Crystal; Space group; Case; Theory; no. of unpaired electrons for defect charge +2; no. of unpaired electrons for defect charge -1; no. of unpaired electrons for defect charge -2; no. of unpaired electrons for defect charge -4
CaTe2O5; P21/c; Ni on Te's site, site 4e at 0.35 0.14 0.49; r2SCAN with HSE06 band edges; 2; 1; 2; 2